First-principles data

| Formula | Case | Theory | Remark | ¹⁷O quadrupole coupling C_Q (eQV_zz/h) [MHz] |
|---|---|---|---|---|
| amorphous-phase InGaZnO4 | O atom (bonded to 3 In and 1 Ga; 3.33 Å from the defect) at an O vacancy (charge 0; the missing O was bonded to 1 In, 2 Ga and 1 Zn; nearest metals In at 1.6 Å, Zn at 2.0 Å, Ga at 2.3 Å, Ga at 2.5 Å and Ga at 2.8 Å) | LAK on r2SCAN geometries | such values missed their lab check; a learned potential made the glass | 1.62 |